First-principles data

DD-PBE0 on HSE06 geometries run on cubic MgO (magnesia) [Fm3̄m, cubic], B–B defect pair (BMg–BMg), charge -1, spin 1/2, about C2v symmetry, nucleus: Mg with 6 O at 2.03 to 2.18 Å, 2.67 Å from the atom with the most spin, mean of 4 alike (remark: the isotropic part lacks core polarization) finished: isotropic hyperfine constant a(²⁵Mg) = 1.04 MHz, b(²⁵Mg) = (A∥ − a)/2 = 0.10 MHz